DFT results

Crystal & Space group & Theory & Remark & Formation energy per atom [eV atom⁻¹] \\
\hline
tetragonal RuCaBa$_2$S$_6$ & I4/m & MACE-MPA-0 (machine-learned potential) & - & -1.19 \\
CaGa2Te4 & P-42m & DFT (LDA) & doubtful: it includes the strain energy of another functional's geometry & -0.49 \\
UNi5Si3 & P4/mmm & PET-OMat-S (machine-learned potential) & - & -0.49 \\
trigonal Rh$_2$BaS$_6$ & P$\bar{3}$1m & r2SCAN-L & doubtful: it includes the strain energy of another functional's geometry & -0.59 \\
Y5SbBi4 & I4/m & DFT-PBEsol & - & -1.01 \\
W2AlC & P63/mmc & DFT-HSE06 & - & 0.03 \\
tetragonal CuBa$_2$O$_2$Cl$_2$ & I4/mmm & GAM & doubtful: it includes the strain energy of another functional's geometry & -1.84 \\
orthorhombic Al$_4$CuNiCo$_2$ & Amm2 & DFT-PBEsol & - & -0.52 \\
tetragonal HfAgBaKS$_4$ & P$\bar{4}$2c & LAK & doubtful: it includes the strain energy of another functional's geometry & -1.59 \\
tetragonal Ag$_3$Ir$_4$W & I4/mmm & TM & - & 0.34 \\
monoclinic C$_7$H$_5$N & Pc & rev-vdW-DF2 & doubtful: it includes the strain energy of another functional's geometry & 0.17 \\
orthorhombic Sc$_2$S$_2$Te & Immm & TM & - & -1.76 \\
TaCo2B4 & Immm & AM05 & - & -0.66 \\
cubic TaNa$_2$Br$_6$ & Fm$\bar{3}$m & SevenNet-l3i5 (machine-learned potential) & - & -1.21 \\
monoclinic Sc$_3$Lu$_3$P$_2$As$_3$Sb & Cm & PET-MAD-S 1.6 (machine-learned potential) & - & -1.58 \\
cubic Bi$_2$BaO$_4$ & Fd$\bar{3}$m & DFT-PBEsol & - & -1.65 \\
tetragonal Na$_2$SeCl$_2$Br$_4$ & I4/m & DFT-r2SCAN & - & -1.00 \\
rhombohedral GaInSeTe & R3m & PET-OMAD-S+D3(BJ) (machine-learned potential) & - & -0.31 \\
WNbV2C3 & R3m & RPA@r2SCAN & - & -0.37 \\
K2InYI6 & R3 & DFT-HSE06 & - & -1.47 \\
monoclinic Al$_5$Cu$_2$Ag$_2$Rh & Cm & r2SCAN+rVV10 & - & -0.28 \\
Pb2ZnSSe2 & Cmc21 & DFT-PBEsol & - & -0.53 \\
tetragonal Al$_5$InAg & P4/mmm & r2SCAN+SOC & doubtful: it includes the strain energy of another functional's geometry & 0.13 \\
rhombohedral Sn$_2$Au$_3$Ag$_3$ & R3m & PET-MAD-S 1.6 (machine-learned potential) & - & 0.01 \\